{"compound": "vanadium trifluoride oxide (VOF3)", "space_group": "Pnc2", "system": "biaxial ε∥ = -0.75%, (100) plane", "method": "PBE+D3(BJ)", "calculated band gap [eV]": 2.16}
{"compound": "MnRuAs", "space_group": "P-62m", "system": "external pressure of 6 GPa", "method": "DFT-PBE", "calculated band gap [eV]": 0.00}
{"compound": "stannous selenide (SnSe)", "system": "freestanding sheet, +4.8% in-plane biaxial strain", "method": "DFT (LDA)", "calculated band gap [eV]": 1.07}
{"compound": "In2NBr", "space_group": "R3m", "system": "external pressure of 4 GPa", "method": "HSE06@PBE", "calculated band gap [eV]": 1.04}